Calculated properties

revPBE gives an isolated sheet of NiSnO$_{2}$Cl$_{2}$ a magnetic moment per atom of 0.33 μB per atom.
PBEsol gives Al5BAs6 in P3m1 a C44 of 32.62 GPa, a Poisson's ratio (Hill) of 0.278, a Vickers hardness (empirical model) of 6.010 GPa, a longitudinal wave velocity of the polycrystalline aggregate of 5.802 km/s, a v$_{t}$ (polycrystal) of 3.216 km/s and a θ$_{D}$ from the mean sound velocity of 384.2 K.